Simulation summary

Zn$_{3}$FeSe$_{4}$ (space group Cm, monoclinic) was studied in r²SCAN, where its net magnetization equals 0.0 μB per atom.

Within r2SCAN+rVV10, NaMnAs (space group Pnma, orthorhombic) is found to have a ΔH$_{f}$ of -0.6 eV/atom.

Mn$_{2}$SnF$_{12}$ (space group R-3, rhombohedral) was studied in r2SCAN+U, where its crystallographic density D$_{x}$ equals 3.84 g/cm³ and its formation energy ΔE$_{cp}$ relative to the most competing phases equals 20 meV/atom.

ZnPtO$_{3}$ (space group R-3, rhombohedral) was studied in HSE, where its theoretical E$_{g}$^dir equals 3.51 eV, its crystallographic density D$_{x}$ equals 9.45 g/cm³ and its formation energy ΔE$_{cp}$ relative to the most competing phases equals 37 meV/atom.

Within r²SCAN, YSc$_{2}$Si$_{2}$ (space group P4/mbm, tetragonal) is found to have a cell volume per atom of 21 Å3/atom.

Within r2SCAN+U, CrVW$_{2}$O$_{8}$ (space group Cmmm, orthorhombic) is found to have a cell volume per atom of 11 Å3/atom.

LuPS (space group P4/nmm, tetragonal) was studied in HSE06 with spin-orbit coupling, where its E$_{g}$ (HSE06+SOC) equals 0.00 eV.

HgMoO4 (space group C2/c) was studied in HSE, where its theoretical energy band gap equals 3.4 eV.